PBE predicts that hexagonal Ni2Cr3CGe3 (No. 193) has a unit-cell edge length a of 6.971 angstrom and a cell length c of 5.060 angstrom.
PBEsol predicts that monoclinic rubidium hydroxide (RbOH) (No. 11) ((010) in-plane biaxial strain of +1.5%) has a unit-cell edge length a of 4.212 angstrom, a b-axis length of 4.080 angstrom, a cell length c of 6.048 angstrom, a density ρ of 3.381 g/cm³ and an average nearest-neighbor distance of 1.573 angstrom. As measured, unstrained RbOH (P21/m) has a density of 3.2 g/cm³ (298 K).
PBEsol gives tetragonal BaNdV2O5 (No. 123) a unit-cell edge length a of 3.868 angstrom, a cell length c of 7.319 angstrom, a density ρ of 7.027 g/cm³ and an average nearest-neighbor distance of 2.092 angstrom.
r2SCAN gives trigonal ZnCd5Te6 (No. 157) ((0001) in-plane biaxial strain of +2%) a unit-cell edge length a of 8.083 angstrom, a cell length c of 7.408 angstrom, a density ρ of 5.518 g/cm³, an average nearest-neighbor distance of 2.781 angstrom, a d_min(Te–first shell) of 2.667 angstrom and a d_max from Te to its first coordination shell of 2.889 angstrom.